Calculated properties

Crystal, Case, Method, Remark, Result
m-HfO2, "S–Sc complex (S_O–Sc_Hf), charge 0, spin 1/2, on the O site with 3 Hf at a mean 2.08 Å, about C1 symmetry, nucleus: Hf with 6 O at 2.04 to 2.21 Å and 1 S at 2.85 Å, 2.85 Å from the atom with the most spin", r2SCAN on HSE06 geometries, this charge is never the stable one, spin density integrated over the atom's Voronoi cell 0.024 electrons
c-Si, "Au–S complex (Au_Si–S_Si), charge +1, spin 1, about C3v symmetry, nucleus: Au with 3 Si at 2.40 Å and 1 S at 2.71 Å, part of the defect and with the most spin", DFT-HSE06, the ground state is unsure, spin density integrated over the atom's Voronoi cell 0.383 electrons; local s-channel spin population (PAW-sphere projection) -0.010 electrons; p-orbital spin population in the atom's PAW sphere 0.178 electrons; d-orbital spin population in the atom's PAW sphere 0.077 electrons